First-principles data

Formula, Symmetry, System, Functional, Result
hexagonal diamond silicon, -, "S(Si), 1/36 substitution", DFT-r2SCAN, lattice constant a 3.845 Å; length of lattice vector c 6.282 Å; average nearest-neighbor distance at the 4-coordinate dopant site 2.434 Å; change in average atomic volume -0.100 %
Al4CuCo3, P2/m, -, DFT-r2SCAN, lattice constant a 4.064 Å; unit-cell edge length b 2.802 Å; length of lattice vector c 8.417 Å; crystal density 6.093 g/cc; average nearest-neighbor distance ⟨d_NN⟩ 2.440 Å; conventional unit cell angle β 97.94 degrees
Rh2IrTi3, P4/mmm, "Mn(Ti) (next to 4 Ir, 4 Rh and 4 Ti), 1/12 substitution", DFT-r2SCAN, lattice constant a 2.941 Å; length of lattice vector c 10.21 Å; average nearest-neighbor distance at the 12-coordinate dopant site 2.765 Å; change in average atomic volume -0.309 %
Nb3N, Pnma, -, DFT-r2SCAN, lattice constant a 5.519 Å; unit-cell edge length b 8.015 Å; length of lattice vector c 5.470 Å
Pd5Fe4, I4/mmm, "Co(Fe), 1/12 substitution", DFT-r2SCAN, lattice constant a 7.999 Å; length of lattice vector c 3.897 Å; average nearest-neighbor distance at the 12-coordinate dopant site 2.700 Å; change in average atomic volume -0.291 %
Zn2CuP2O8, P-1, -, DFT-HSE06, lattice constant a 4.880 Å; unit-cell edge length b 5.234 Å; length of lattice vector c 6.534 Å; crystal density 4.361 g/cc; average nearest-neighbor distance ⟨d_NN⟩ 1.630 Å; minimum atomic pair distance r_min 1.514 Å
Cr8WNb3, P3m1, "vanadium substitutional on Nb (next to 12 Cr, 3 Nb and 1 W), 1/9 substitution", DFT-r2SCAN, lattice constant a 4.842 Å; length of lattice vector c 7.952 Å; average nearest-neighbor distance at the 16-coordinate dopant site 2.854 Å; change in average atomic volume -0.849 %
L12 TiPd3, Pm-3m, "Na substituting for Ti, 1 in 8", DFT-r2SCAN, lattice constant a 3.902 Å; average nearest-neighbor distance at the 12-coordinate dopant site 2.821 Å; change in average atomic volume 0.684 %
Ga2Ru3Mg3B, P31m, "Si(Ga), 1/6 substitution", DFT-r2SCAN, lattice constant a 6.764 Å; length of lattice vector c 3.129 Å; average nearest-neighbor distance at the 9-coordinate dopant site 2.596 Å; change in average atomic volume -0.610 %
Zn2IrTi, F-43m, "Nb(Ti), 1/8 substitution", DFT-r2SCAN, lattice constant a 6.122 Å; average nearest-neighbor distance at the 8-coordinate dopant site 2.683 Å; change in average atomic volume 0.544 %
BaPt2Cu3, P6/mmm, -, DFT-r2SCAN, lattice constant a 5.508 Å; length of lattice vector c 4.077 Å; crystal density 11.13 g/cc; average nearest-neighbor distance ⟨d_NN⟩ 2.684 Å; avg. distance from Cu to its 8 NNs 2.670 Å
Zr4PN2, Cmcm, "O(N), 1/8 substitution", DFT-r2SCAN, lattice constant a 3.405 Å; unit-cell edge length b 10.84 Å; length of lattice vector c 11.41 Å; average nearest-neighbor distance at the 6-coordinate dopant site 2.340 Å; change in average atomic volume 0.010 %